{"compound": "gas-phase H2 activation by Ru(CO)3 through oxidative addition to yield RuH2(CO)3", "method": "ωB97M-V//ωB97X-D3(BJ)", "remark": "this method missed its lab check on activation energies", "singlet TS enthalpy at 298 K with respect to the isolated reactants (step 2 of 2) [kJ mol⁻¹]": -73.0}
{"compound": "*CH2N → *CH2 + *N on RuAl(100) (Al-terminated)", "method": "harmonic transition-state theory on rev-vdW-DF2", "remark": "this method missed its lab check on barriers", "log10 kf(200 °C) in s⁻¹": -4.6, "log10 kf(300 °C) in s⁻¹": -1.6, "log10 kf(400 °C) in s⁻¹": 0.6, "base-10 logarithm of the per-site reverse rate constant in s⁻¹ at 300 °C and unit coverages": -0.5}
{"compound": "amorphous Al2O3 surface at a coverage of 7.2 OH per nm²", "system": "C atom (in C6H19AlN3; bonded to 3 H and N; C-N 1.45 Å; one of 4 alike) of reacted Al(NMe2)3 (turned into C6H19AlN3 (with H from the slab, on Al and O)), coverage 0.90 per nm²", "method": "r²SCAN ΔSCF on r²SCAN+rVV10 geometries", "remark": "its lab check passed, but had no case like this; one small patch, and a learned potential made the glass; the surface is metastable, as it has a lower form; other products may be lower", "BE(C 1s) relative to E_vac of the surface prior to adsorption (single-line experimental calibration) [eV]": 291.20}
{"compound": "electron-attachment-induced CO loss from gas-phase AlF3(CO) giving AlF3⁻", "method": "r²SCAN-D4//ωB97X-D3(BJ)", "remark": "not checked against measurements", "0 K thermochemical threshold energy [eV]": -0.40}
{"compound": "S substituting for Ni at the coincidence interface of NiAl(110) with Ta-terminated WC-type TaN(0001)", "system": "one solute atom per 1.51 nm², matched at 13:20 surface cells, rotated by 16.1°, TaN strained by 1.5% and -0.6%", "method": "RPBE", "remark": "the same calculation in r2SCAN missed its lab check; an idealized interface, with no sites tried inside the TaN; the conductor would break within itself first", "Δ(2γ_int) per solute atom in the Rice-Wang model, solute on the TaN fracture surface (negative = embrittling) [eV]": -3.15}
{"compound": "InGaZnO4 (amorphous, low density, 4.75 g/cm³)", "system": "In atom (bonded to 6 O at 2.11 to 2.30 Å), defect-free, quenched sample 2", "method": "HSE06 on r²SCAN geometries", "remark": "such values missed their lab check, which had only other elements; a learned potential made the glass", "quadrupole coupling constant C_Q of ¹¹⁵In [MHz]": 221}
{"compound": "amorphous In-Ga-Zn oxide (In:Ga:Zn = 1:1:2)", "system": "In atom (neighbours O at 2.10, 2.17, 2.21, 2.21, 2.25 and 2.28 Å; nearest metal Zn at 3.01 Å), defect-free, quenched sample 6", "method": "r²SCAN ΔSCF", "remark": "not checked against measurements; a learned potential made the glass", "ΔEB(In 3d) with respect to the pristine-film In average [eV]": 0.04}
{"compound": "NH3(ads) on bare monoclinic-phase HfO2(001)", "system": "coverage 0.95 per nm², intact", "method": "RPA@PBEsol//r²SCAN+rVV10", "remark": "not checked against measurements; the surface is metastable, as it has a lower form", "adsorption energy (negative if bound) [eV]": -1.52}
{"compound": "pair of neutral Hf and Bi atoms in vacuum", "system": "lowest electronic state found, classical scattering by the repulsive part of the potential, by centre-of-mass energy", "method": "scalar-relativistic LDA", "remark": "not checked against measurements", "diffusion cross section at 100 eV [Å²]": 5.97, "diffusion cross section at 300 eV [Å²]": 3.90, "diffusion cross section at 1000 eV [Å²]": 2.28, "diffusion cross section at 3000 eV [Å²]": 1.33}
{"compound": "tantalum heminitride", "space_group": "#162", "system": "hydrogen trapped by the nitrogen vacancy, the lowest of the inequivalent N sites, H next to 6 Ta", "method": "r²SCAN", "minimum H-Ta distance [Å]": 2.15, "H–vacancy distance (vacancy on the nearest ideal N site) [Å]": 0.00}
{"compound": "the aqueous cleavage of the Si-O bond of Si(CH3)3-OSiH3 (a cluster model of a low-k organosilicate) by HF", "system": "3 further explicit waters, etchant at 1 mol/L, associative path", "method": "ωB97M-V/SMD//B3LYP-D4", "remark": "this method missed its lab check; the change with temperature is unreliable", "ΔG‡(80 °C, largest rise from reactants or any earlier minimum) [kJ mol⁻¹]": 116.8, "common logarithm of the transition-state theory (TST) rate per bond per second in 1 molar etchant at 80 °C": -4.4}
{"compound": "interstitial O inside the layer in free-standing monolayer BiOCl", "method": "r²SCAN+rVV10", "remark": "the same atoms are lower as another defect; not checked against measurements", "binding energy of the free neutral atom to the sheet (positive if bound) [eV]": 0.63}
{"compound": "freestanding (100)-oriented Hf0.5Zr0.5O2 thin film 6 cation layers thick, cut from the ferroelectric orthorhombic Pca2_1 phase", "system": "polar axis c, Hf and Zr in alternate planes, with 2 × (O replaced by 2 F) on each face per 26 Å² cell", "method": "one-shot HSE06 on r²SCAN+rVV10 orbitals and geometries", "remark": "not checked against measurements; the k-mesh can miss a band edge", "bulk-referenced electron affinity (positive polarization face) [eV]": 4.40, "depth of the bulk conduction band minimum below the vacuum level of the negative polar face [eV]": 4.51}
{"compound": "wet-etch step in which aqueous HF2⁻ breaks the Si-H bond of SiGe (modeled as the cluster SiH2(GeH3)-H)", "system": "3 further explicit waters, etchant at 1 mol/L, associative path", "method": "DLPNO-CCSD(T)/CBS//B3LYP-D4 plus ωB97M-V/SMD solvation", "remark": "this method missed its lab check; the change with temperature is unreliable", "common logarithm of the transition-state theory (TST) rate per bond per second in 1 molar etchant at 80 °C": -0.4}
{"compound": "CH2NH2* decomposition to CH2* + NH2* on an Si-terminated MnP-type RhSi(011) slab with axes labelled so that b < a < c", "method": "r²SCAN+rVV10//rev-vdW-DF2", "remark": "not checked against measurements", "ΔE of reaction with adsorbates at infinite separation [eV]": -0.48}
{"compound": "dissociative electron attachment to gas-phase SnCl4(THF) yielding Cl⁻ and SnCl3(THF)", "system": "thf: tetrahydrofuran", "method": "ωB97M-V//ωB97X-D3(BJ)", "remark": "not checked against measurements", "0 K thermochemical threshold energy [eV]": -0.11}
{"compound": "transition state 2 of the SiH2(OH)-GeH3 + HF2⁻ reaction in aqueous solution (Si–Ge scission, cluster model of SiGe)", "system": "3 further explicit waters, etchant at 1 mol/L, associative path; at this point: Si-Ge breaks", "method": "ωB97M-V/SMD//B3LYP-D4", "WBI of the Si–Ge bond to the leaving group": 0.28, "IAO-derived charge of the silicon center [e]": 1.34, "net atomic charge of the leaving Ge from IAO population analysis [e]": -0.30}
{"compound": "an isolated pair of neutral Cl and Mn atoms", "system": "lowest electronic state found, head-on collision, by centre-of-mass energy", "method": "scalar-relativistic MP2", "remark": "not checked against measurements; less sure, as one determinant describes the pair poorly", "distance of closest approach at 1 eV [Å]": 1.657, "distance of closest approach at 3 eV [Å]": 1.578}
{"compound": "bare Al(111) slab", "system": "N atom (bonded to 3 Al of the surface) of adsorbed atomic N, coverage 0.91 per nm²", "method": "PBEsol ΔSCF on r²SCAN+rVV10 geometries", "remark": "not checked against measurements", "ΔEB(N 1s) relative to N bound to 3 H in NH3(g), with the adsorbate-free work function φ added to the Fermi-referenced EB [eV]": -5.59}
{"compound": "SiH(CH3)2* → Si(CH3)2* + H* on Ru(0001)", "method": "harmonic transition-state theory on optB88-vdW//rev-vdW-DF2", "remark": "the same calculation in rev-vdW-DF2 missed its lab check on barriers", "base-10 logarithm of the per-site reverse rate constant in s⁻¹ at 300 °C and unit coverages": 12.5}
{"compound": "α-cristobalite SiO2(101) with 4.9 single silanols per nm²", "system": "C atom (in C4H12NSi; bonded to 2 H, N and C; one of 2 alike) of the adsorbed product of the step O-H* + SiH2(NEt2)2 → O-SiH2(NEt2)* + HNEt2, coverage 0.61 per nm²", "method": "r²SCAN ΔSCF on r²SCAN+rVV10 geometries", "remark": "not checked against measurements; the product may have lower forms", "core-level C 1s binding-energy shift (relative to C bonded to 2 H, N and C in gaseous SiH2(NEt2)2) [eV]": 0.08, "initial-state part of the C 1s shift (relative to C bonded to 2 H, N and C in gaseous SiH2(NEt2)2) [eV]": 0.70, "final-state (screening) part of the C 1s shift (relative to C bonded to 2 H, N and C in gaseous SiH2(NEt2)2) [eV]": -0.62}
{"compound": "CH2NC(CH3)NC + O → CHNC(CH3)NC + OH reaction with all species adsorbed on Ni(111)", "method": "rev-vdW-DF2", "length of the breaking C-H bond in the transition state [Å]": 1.43, "H-O bond length in the transition state (forming bond) [Å]": 1.28, "magnitude of the TS imaginary frequency with the slab atoms held fixed [cm-1]": 1582, "net adsorbate charge at the transition state from Bader analysis [e]": -1.44, "ΔZPE‡ (forward) [eV]": -0.16}
{"compound": "bare Rh(111) slab", "system": "Cl atom (bonded to 3 Rh of the surface; one of 2 alike) of reacted Si2Cl6 (split into 2 × Cl2Si (on Rh) and 2 × Cl (on Rh)), coverage 1.01 per nm²", "method": "PBEsol ΔSCF on r²SCAN+rVV10 geometries", "remark": "its lab check passed, but had no case like this; other products may be lower", "Cl 2p3/2 core-electron binding energy (CEBE) from EF on a scale anchored to one measured line [eV]": 198.62}
{"compound": "SiCl3CH3(ads) on Si-terminated MoSi2(112), tetragonal phase", "method": "rev-vdW-DF2", "remark": "this method missed its lab check", "adsorption energy E_ads (negative = bound) [eV]": -0.44, "E_f (vs. CH4(g), SiH4(g), HCl(g), H2(g)) [eV]": -2.82}
{"compound": "bare Si(100) with asymmetric dimers in a p(2×2) arrangement", "system": "reaction MgCp2 → Mg(C5H5)* + C5H5* (dissociative adsorption), 1.18 nm² cell", "method": "RPBE//r²SCAN+rVV10", "remark": "r2SCAN+rVV10 missed its lab check on barriers", "Ea (relative to an intermediate) [eV]": 0.72, "ETS relative to separated reactants [eV]": 0.33, "reverse barrier height with respect to an intermediate [eV]": 0.59}
{"compound": "reaction of adsorbed NiCl2 with adsorbed Al to form adsorbed AlCl and adsorbed NiCl on Al/Ni-terminated NiAl(110)", "method": "rev-vdW-DF2", "length of the breaking Ni-Cl bond in the transition state [Å]": 2.19, "Cl-Al bond length in the transition state (forming bond) [Å]": 3.24, "magnitude of the TS imaginary frequency with the slab atoms held fixed [cm-1]": 75, "net adsorbate charge at the transition state from Bader analysis [e]": -0.68, "ΔZPE‡ (forward) [eV]": -0.01}
{"compound": "monoclinic zirconium oxide", "system": "oxygen divacancy, charge -1, spin 1/2, on the O site with 4 Zr at a mean 2.21 Å and the O site with 4 Zr at a mean 2.21 Å, about Ci symmetry, nucleus: Zr with 6 O at 2.05 to 2.29 Å, 3.36 Å from the atom with the most spin, mean of 2 alike", "method": "PBEsol on HSE06 geometries", "remark": "hardly checked against measurements for such a metal; the orbital term is left out, and may be large; the isotropic part lacks core polarization", "⁹¹Zr dipolar hyperfine term T (A∥ = a_iso + 2T) [MHz]": -3.60}
{"compound": "Si0.5Ge0.5(100)-(2×1) surface, each dimer atom capped by one F", "system": "etch step (*Si)2(*SiF)GeF → the surface without it + GeF2(g) (GeF2 leaving, with its neighbour's F), at a site where one Ge atom starts bonded to F at 1.74, Si at 2.40, Si at 2.41, Si at 2.46 Å, 1.22 nm² cell", "method": "RPBE//r²SCAN+rVV10", "remark": "r2SCAN+rVV10 missed its lab check on barriers; for the first to leave a perfect terrace; one random arrangement of the alloy; other bonds change too; the products lie above the transition state; the saddle covers only part of the step", "overall activation energy with desorption included, taken as the largest climb from any state to a later one [eV]": 2.82}
{"compound": "decomposition of SiCl2F2* into SiCl2F* and F* over Si/Ti-terminated TiSi2(131) in the C54 phase (lattice constants ordered a < b < c)", "method": "rev-vdW-DF2", "remark": "not checked against measurements", "ΔE of reaction with adsorbates at infinite separation [eV]": -2.02}
{"compound": "near-interface oxygen vacancy in a-HfO2/a-InGaZn4O7", "system": "1.0 Å into the amorphous HfO2 from interface 1, total charge 0, reaction: the O vacancy + H2 → 2 H on its cations", "method": "HISS", "remark": "one path at one site in one model; not checked against measurements", "formation energy of the initial state from the neutral site and gas-phase H2 [eV]": 0.44, "transition-state energy relative to the isolated neutral site and gas-phase H2 [eV]": 0.64, "FS energy referenced to the separated reactants, neutral site and gas-phase H2 [eV]": -1.29}
{"compound": "β-Si3N4(0001) with 6.0 NH2 and 6.0 NH per nm²", "system": "loss peak (mostly the antisymmetric N-H stretch of weakly hydrogen-bonded NH2 bonded to Si) in the infrared difference spectrum (after less before, reacting groups only, field normal to the surface, 20 cm-1 line width) of the step N-H* + SiH3(NiPr2) → N-SiH3* + HNiPr2, 1.5 nm² cell", "method": "r²SCAN+rVV10", "remark": "not checked against measurements; the product may have lower forms", "IR intensity loss per cell (equivalent single line of the same peak height) [km/mol]": 4.8}
{"compound": "4H-SiC", "space_group": "P63mc", "system": "B on C's site next to a vacancy of C, 4H polytype, charge 0, spin 1/2, on the quasi-cubic site of C and the quasi-cubic site of C, about C1 symmetry, nucleus: Si with 2 C at 1.87 Å and 1 B at 1.92 Å, 3.23 Å from the atom with the most spin", "method": "PBEsol on HSE06 geometries", "spin density integrated over the atom's Voronoi cell [electrons]": 0.104}